First-principles data

- Rh2CoPb in I4/mmm: DFT (PBEsol) density of states within about 0.2 eV of the Fermi level 1.104 states/eV per atom, mean Fermi velocity 2.525 10⁵ m/s, spin polarisation near the Fermi level -54.75 %, shear modulus (Hill average) 59.82 GPa, Young's modulus (Hill average) 162.7 GPa, elastic constant C11 229.2 GPa
- NpAsS in P4/nmm: HISS computed band gap 0.00 eV
- lithium scandium hafnium oxide (LiScHf$_{2}$O$_{6}$) in R3: RPA@r2SCAN (remark: doubtful: it includes the strain energy of another functional's geometry) formation energy -3.52 eV/atom
- B2Cl3I3 in P-6: GLLB-SC electron effective mass 2.35 m_e
- YbOCl in R-3m, -2% uniaxial strain along [11-20]: HSE06+BSE binding energy of the lowest direct exciton 0.907 eV, energy of the lowest bright exciton 5.819 eV, refractive index at 589 nm with excitons 1.984
- Sb8Te3 in R-3m: optPBE-vdW density of states within about 0.4 eV of the Fermi level 0.188 states/eV per atom
- CoPd$_{4}$In$_{5}$ intermetallic in P4/mmm: DFT (PBEsol) density 10.57 g/cm³, mean distance to the nearest neighbour 2.775 Å, lattice constant a 3.177 Å, lattice constant c 16.48 Å, mean distance from the In site to its first shell of neighbours 2.877 Å
- MnCo$_{5}$Zn$_{6}$ intermetallic in Cmmm: DFT (PBEsol) density 8.869 g/cm³, mean distance to the nearest neighbour 2.432 Å, lattice constant a 4.017 Å, lattice constant b 12.09 Å, lattice constant c 5.720 Å, mean distance from the Zn site to its 8 nearest neighbours 2.470 Å
- C$_{4}$F$_{12}$O$_{5}$Sb$_{2}$ in C2/c, at 2 GPa: rVV10 computed band gap 3.61 eV
- Hf2MoPb in P4/mmm: r2SCAN meta-GGA density of states within about 0.2 eV of the Fermi level 0.420 states/eV per atom, mean Fermi velocity 4.734 10⁵ m/s, shear modulus (Hill average) 49.63 GPa, Young's modulus (Hill average) 132.5 GPa, elastic constant C11 205.4 GPa, elastic constant C12 118.8 GPa
- strontium orthogermanate in I4/mmm: DFT (PBEsol) volume 12.9 Å³/atom
- CV2 in P-3m1, +2.4% uniaxial strain along [0001]: HISS density of states within about 0.2 eV of the Fermi level 0.329 states/eV per atom, mean Fermi velocity 2.844 10⁵ m/s, energy relative to the unstrained cell 9.623 meV/atom, uniaxial stress, positive in tension 11.78 GPa
- Mn$_{4}$Sb$_{2}$AsP in P-3m1: DFT (PBEsol) lowest optical phonon at the zone centre (negative if imaginary) 89.51 cm⁻¹
- In$_{2}$GaSe$_{2}$S in P3m1: HSE06+D3 volume 27.3 Å³/atom
- chromium aluminum nitride (Cr$_{3}$AlN$_{2}$) in P6$_{3}$/mmc, cell parameters taken from Ti$_{3}$AlN$_{2}$: r2SCAN meta-GGA density of states within about 0.4 eV of the Fermi level 0.426 states/eV per atom, spin polarisation near the Fermi level 22.98 %, shear modulus (Hill average) 103.9 GPa, Young's modulus (Hill average) 219.4 GPa, elastic constant C11 250.8 GPa, elastic constant C12 24.70 GPa
- zinc tin antimonide in I-42d, +2.4% strain along [110], no Poisson relaxation: r2SCAN meta-GGA energy relative to the unstrained cell 4.774 meV/atom, uniaxial stress, positive in tension 1.964 GPa